Computed values

Task: estimate the DFT (r2SCAN) result for Sr10MnRu4O20 [I4/m].
Answer: volumetric mass density 5.72 g/cc, energy above the convex hull of competing phases 4 meV/atom and cohesion energy 5.38 eV atom⁻¹

Q: What does r²SCAN+rVV10 give for Rb5TbO4 [Pmmn]?
A: The volumetric mass density is 4.36 g/cc and the energy above the convex hull of competing phases is 24 meV/atom.

Q: What does DFT (r2SCAN) give for YPd5Al2 [I4/mmm]?
A: The volumetric mass density is 8.87 g/cc, the energy above the convex hull of competing phases is -35 meV/atom and the electronic DOS g(EF) is 0.24 per eV per atom.

Task: estimate the DFT (r2SCAN) result for ZrAl2 [Cmmm].
Answer: volumetric mass density 4.48 g/cc, energy above the convex hull of competing phases 52 meV/atom, cohesion energy 4.85 eV atom⁻¹ and electronic DOS g(EF) 0.29 per eV per atom
Measurements on ZrAl2 (C14, MgZn2 type Laves phase, P63/mmc) find a density of 4.56 g/cm³ (calculated from X-ray cell).